Y4MgPdZn2 (space group R-3m)
functional: r2SCAN
intensity reflection coefficient at 450 nm: 51 %
intensity reflection coefficient at 550 nm: 48 %
intensity reflection coefficient at 633 nm: 49 %
intensity reflection coefficient at 650 nm: 48 %

RaGa(BO3)F2 (space group P63/m)
functional: r2SCAN
electron DOS mass m_de: 0.44 mₑ
300 K effective density of conduction-band states N_C: 7.4e+18 cm⁻³
energy offset of the second conduction band from the first: 1.40 eV
hole effective mass: 3.8 mₑ
effective hole mass for density of states calculations: 12 mₑ
hole effective density of states (Nv) at 300 K: 1e+21 cm⁻³

NpF5 (space group I4/m)
functional: HSE06
calculated band gap: 3.8 eV

durangite (NaAl(AsO4)F)
functional: r2SCAN
Pugh's ductility index (B/G): 1.63
longitudinal sound velocity v_L: 7.01 km s⁻¹
shear sound velocity: 4.07 km s⁻¹
average sound velocity: 4.51 km s⁻¹
θ_Debye: 603 K
lower limit of lattice thermal conductivity: 1.7 W/m·K

LuBiO4 (space group I4_1/a)
functional: r2SCAN+SOC
hole-band spin splitting: 0.00 meV
spin-splitting parameter α of the valence band: 0.00 eV Å
CB spin splitting: 0.00 meV
conduction-band spin-splitting constant α: 0.00 eV Å

Au2InTe3 (space group Cc)
functional: r2SCAN+rVV10
minimum gold–tellurium bond distance d_min: 2.67 angstrom
minimum indium–tellurium bond distance d_min: 2.80 angstrom

PtCu7 (space group Fm-3m)
functional: r2SCAN
D(E_F): 0.24 per eV per atom

Ca2Pt2In (space group Immm)
functional: r2SCAN
small-sphere absorption in water over the 400–700 nm range: 24 μm²/μm³
small-sphere absorption in water over the 700–1350 nm range: 9.2 μm²/μm³

Tl2InUI6 (space group R3)
functional: HSE06
size of the largest magnetic moment inside any uranium atomic sphere: 2.86 μ_B

Hf3Ni2Cu (space group Cmmm)
functional: r2SCAN
average QTAIM atomic volume of Hf: 14.5 Å^3
average QTAIM atomic volume of Ni: 17.8 Å^3
average QTAIM atomic volume of Cu: 17.1 Å^3

Cs2SiTe4 (space group C2/m)
functional: r2SCAN+rVV10
pressure coefficient of the band gap dE_g/dP: -182 meV/GPa
calculated slope of E_g versus the natural logarithm of volume: 2.43 eV
calculated V(∂E_g^dir/∂V): 2.49 eV
K: 13.3 GPa

ZrAu2Zn (space group Pmmn)
functional: r2SCAN
elastic stiffness constant C44: 39.0 GPa
elastic stiffness constant C55: 9.9 GPa
elastic stiffness constant C66: 43.8 GPa

Hf2MnIr (space group Fm-3m)
functional: r2SCAN
ε′(633 nm): 11
ε″(633 nm): 21

FeIn2SbO7 (space group Imma)
functional: r2SCAN+U shifted to the HSE06 gap
refractive index at 589 nm for light polarized along a: 2.20
refractive index for 589 nm light polarised parallel to the b-axis: 2.18
refractive index along the c axis at 589 nm: 2.18

AuAlS2 (space group C2/c)
functional: r2SCAN
electron effective mass: 0.29 mₑ

Ni5AuAl4 (space group P4/mmm)
functional: r2SCAN
intraband plasma frequency: 5.99 eV
v_F,rms: 6.17 ×10⁵ m/s
product of electrical resistivity ρ and carrier mean free path λ: 8.73 ×10⁻¹⁶ Ω m²
lowest plasma frequency ω_p: 5.62 eV
ω_p,max: 6.17 eV
ρλ along the most favorable axis: 8.20 ×10⁻¹⁶ Ω m²

HfIr3Al2 (space group P4/mmm)
functional: r2SCAN
average QTAIM atomic volume of Hf: 12.1 Å^3
average QTAIM atomic volume of Ir: 22.4 Å^3
average QTAIM atomic volume of Al: 4.3 Å^3

LiCr2TiO6 (space group P1)
functional: r2SCAN+U
electron effective mass: 8.40 mₑ

RbBeInCl4 (space group P2_1/m)
functional: r2SCAN+rVV10
formation energy from the elements: -1.7 eV/atom

UP2O7 (space group P1)
functional: r2SCAN+U
Pugh's ductility index (B/G): 2.23
longitudinal sound velocity v_L: 4.09 km s⁻¹
shear sound velocity: 2.16 km s⁻¹
average sound velocity: 2.42 km s⁻¹
θ_Debye: 281 K
lower limit of lattice thermal conductivity: 0.72 W/m·K

TmBi2O4Cl (space group P4/mmm)
functional: r2SCAN shifted to the HSE06 gap
n(E ⊥ c) at 589 nm: 2.31
refractive index along the c axis at 589 nm: 2.25

Sr2MgPaS5 (space group Cmc2_1)
functional: r2SCAN shifted to the HSE06 gap
calculated onset energy in excess of the band gap E_g: 0.16 eV
absorption threshold for vertical transitions at α = 10 μm⁻¹: 4.51 eV
direct absorption coefficient at 589 nm: 0.69 per μm
ideal solar cell efficiency for a 0.5 μm thick absorber with direct absorption only: 13.9 %

KLi4NbO5 (space group P-1)
functional: r2SCAN shifted to the HSE06 gap
refractive index at 33° from [001] at a wavelength of 589 nm: 1.84
real part of the refractive index at 589 nm with the electric field 57° off the b axis: 1.87
refractive index at 589 nm for light polarized at 15° to a: 1.89

SrAu2In2 (space group Pnma)
functional: r2SCAN
intraband plasma frequency: 3.85 eV
v_F,rms: 5.80 ×10⁵ m/s
product of electrical resistivity ρ and carrier mean free path λ: 20.6 ×10⁻¹⁶ Ω m²
lowest plasma frequency ω_p: 3.32 eV
ω_p,max: 4.59 eV
ρλ along the most favorable axis: 14.4 ×10⁻¹⁶ Ω m²

NaLuP2S6 (space group P-1)
functional: r2SCAN
energy above the ground-state hull: 0.0 meV per atom
energy of cohesion: 4.04 eV/atom
ρ: 3.37 g/cm³

MoNi (space group P2_1/m)
functional: r2SCAN
ε′(633 nm): 3.0
ε″(633 nm): 34

Rb4Hg2O (space group C2/m)
functional: r2SCAN
Rb 4p PDOS per atom integrated over occupied states: 6.0
centre of gravity of the occupied Rb 4p states with respect to the Fermi energy: -12.74 eV
Hg 5d PDOS per atom integrated over occupied states: 10
centre of gravity of the occupied Hg 5d states with respect to the Fermi energy: -7.56 eV
O 2p PDOS per atom integrated over occupied states: 5.4
centre of gravity of the occupied O 2p states with respect to the Fermi energy: -1.61 eV

RbSrZnCl5 (space group C2/c)
functional: r2SCAN+rVV10
effective mass of electrons along the crystallographic b axis: 0.45 mₑ
m_e* at 11° from the (100) plane normal: 0.46 mₑ
conduction-band effective mass at 11° from the c axis: 0.53 mₑ

Ba4FePu3O12 (space group P-1)
functional: r2SCAN+U
energy above the ground-state hull: 48 meV per atom
ρ: 8.00 g/cm³

Nb7As4 (space group C2/m)
functional: r2SCAN
mean Bader effective charge Q_B of Nb: 0.80 e
mean Bader effective charge Q_B of As: -1.40 e

Ba6RhPt2Au (space group R3)
functional: r2SCAN
elastic stiffness constant C11: 37.8 GPa
elastic stiffness constant C12: 20.1 GPa
elastic stiffness constant C13: 19.3 GPa
elastic stiffness constant C33: 38.5 GPa
elastic stiffness constant C44: 12.6 GPa
elastic stiffness constant C14: -1.0 GPa

Zr10Bi3Sb3 (space group P-62m)
functional: r2SCAN
nearest-neighbour Zr–Zr distance: 2.83 angstrom
minimum zirconium–antimony bond distance d_min: 2.88 angstrom
minimum zirconium–bismuth bond distance d_min: 2.99 angstrom